Compound; System; Method; Remark; Result
gaseous WF5(OEt); name: ethoxopentafluorotungsten; binary-encounter-Bethe (BEB) theory on Hartree-Fock orbitals with an ωB97M-V threshold; "not checked against measurements; Hartree-Fock's electronic state may differ from DFT's"; "peak total electron-impact ionisation cross-section 13.6 Å²; position of the maximum in the electron ionisation cross-section 110 eV"
pair of neutral H and In atoms in vacuum; lowest electronic state found, head-on collision, vs. center-of-mass energy; scalar-relativistic PBE0; not checked against measurements; "distance of closest approach at 1000 eV 0.1993 angstrom; distance of closest approach at 3000 eV 0.1067 angstrom"